Calculated properties

perovskite SrTaO2N [I4/mcm]; HSE06 with spin-orbit coupling where it matters, at 300 K; HSE06 electron DOS mass 0.78 m_0
CaPd2Au4 [I4/mmm]; r²SCAN; bulk elastic modulus 125 GPa
AgHg2BS4 [Pmn21]; r2SCAN+rVV10; ΔEf -0.28 eV/atom
CuZn2AlSe4 [I-42m], P_i; r2SCAN, against HSE06's band edges; donor ionisation energy (EC − ED) 1.48 eV; energy of the defect's acceptor level (E_VBM = 0) 1.29 eV; depth ΔE of the deepest defect level from the closer of Ec and Ev 0.95 eV
Ga3AlP4 [P-43m]; r2SCAN+rVV10; magnetization M 0.00 μB/atom
Fe6AlGe [R-3m], (0001) facet, slab: large; r²SCAN; C adsorption energy (r2SCAN) 1.89 eV; O adsorption energy (r2SCAN) -0.73 eV; carbon adsorption energy minus oxygen adsorption energy with the r2SCAN meta-GGA functional 2.621 eV
Ca2HfO4 [Pbam]; r2SCAN+rVV10; shear modulus 78 GPa; elastic modulus (E) 196 GPa
ZrTiS6 [Pm]; r2SCAN+rVV10; ΔEf -1.28 eV/atom
SmPt3B [P4mm]; r²SCAN; density 15.36 g/cm3; energy relative to competing phases -40 meV per atom; N(EF) 0.13 per eV per atom
Ge3Si13 [P1], F_i; r²SCAN; V(host + one F atom) − V(host) 11.6 Å^3; net cell magnetic moment change ΔM for one added F atom 0.00 μ_B
Ir (iridium); r²SCAN; shear modulus 239 GPa; elastic modulus (E) 593 GPa [experiment: shear modulus = 210 GPa (fcc, 293 K), Young's modulus = 520 GPa (291 K)]
CaPd6Bi [P4/mmm]; revTPSS; density 11.06 g/cm3; N(EF) 0.48 per eV per atom
Sr3Co(CN)3 [P63/m]; r²SCAN; density 3.78 g/cm3; energy relative to competing phases -92 meV per atom; crystal binding energy relative to isolated atoms 5.46 eV/atom
Cr2Ni [P42/mnm]; r²SCAN; ΔEf 0.11 eV/atom
RbAu2Bi4 [P42/mnm], (101) facet; r2SCAN+rVV10; γ_surf 0.49 J m-2
MgGaAlO4 [Imma], (001) surface; r²SCAN; ionization potential 8.38 eV
ZnInAlO4 [R3m]; r²SCAN; average volume per atom 11.2 Å³ per atom
K2Ga4O7 [P21/c], (001) facet; r2SCAN+rVV10; semilocal ionization energy 6.09 eV; CBM depth below vacuum (semi-local functional) 2.86 eV
Th2Hg [I4/mcm], (211) facet; r²SCAN; γ_surf 1.08 J m-2
Sc16Co24Ir7Ag [C2/m]; r²SCAN; ΔEf -0.44 eV/atom
Mn9Fe4Ga11 [Cmmm], (310) facet; r²SCAN; γ_surf 1.36 J m-2
(NSF3)15(NTeF3) [Cm]; HSE06+D3; magnetization M 0.00 μB/atom
Gd4Mg3Rh2 [P2/m]; r²SCAN; magnetization M 0.00 μB/atom
Ga4SiO8 [C2/m], C_i; r2SCAN, against HSE06's band edges; donor ionisation energy (EC − ED) 1.76 eV; energy of the defect's acceptor level (E_VBM = 0) 3.17 eV; depth ΔE of the deepest defect level from the closer of Ec and Ev 1.85 eV